Si(100)-(2×1), with one H on each dimer atom, reaction Ru(chd)(CO)3 → Ru(chd)(CO)2* + CO (Ru(chd)(CO)3 = tricarbonyl(1,3-cyclohexadiene)ruthenium), 1.18 nm² cell, gas at 10 Pa by transition-state theory on HSE06-D3(BJ)//r2SCAN+rVV10 (remark: r2SCAN+rVV10 missed its lab check on sticking probabilities) -> Arrhenius Ea of the reaction from the adsorbed state at 250 °C 1.50 eV, log10 k_fwd (k_fwd in s⁻¹, adsorbed reactant) at 250 °C -0.8, log kb (base 10, backward reaction, s⁻¹) at 250 °C 3.2, log10 of the reactive uptake coefficient at 250 °C -13.8
a-Si3N4 with 4.3 NH2/nm² and 4.3 NH/nm², reaction N-H* + RuCp2 → N-Ru(C5H5)* + CpH (RuCp2 = bis(cyclopentadienyl)ruthenium) at a full inhibitor layer of acetic acid (bound by AcOH + NH2* → C2H3O2* + NH3; 4.3 per nm²), less one molecule per cell,, 1.16 nm² supercell, gas pressure 10 Pa by transition-state theory on r2SCAN+rVV10 (remark: not checked against measurements; its edge-sharing tetrahedra may be unusually reactive; one patch of a glass that a learned potential made; the slab has a lower form; with estimated vibrations) -> Arrhenius Ea of the reaction from the adsorbed state at 250 °C 3.27 eV, log10 of the frequency factor for reaction of the adsorbed molecule in s⁻¹ at 250 °C 11.8, log10 k_fwd (k_fwd in s⁻¹, adsorbed reactant) at 250 °C -19.7, log kb (base 10, backward reaction, s⁻¹) at 250 °C 7.5, log10 of the reactive uptake coefficient at 250 °C -28.9